First-principles data

CH2C* → CHC* + H* on the Sc/Si-terminated ScSi(010) surface (lattice constants c < a < b) by optB88-vdW//rev-vdW-DF2 (remark: not checked against measurements) → Δ_rE for separately adsorbed species 0.10 eV
the reactant complex of the gas-phase ligand exchange SiH2I2 + AlI3 → SiHI3 + AlHI2, singlet by PW6B95-D3(BJ)//ωB97X-D3(BJ) (remark: not checked against measurements) → ΔH(298 K) relative to separated reactants -48.2 kJ/mol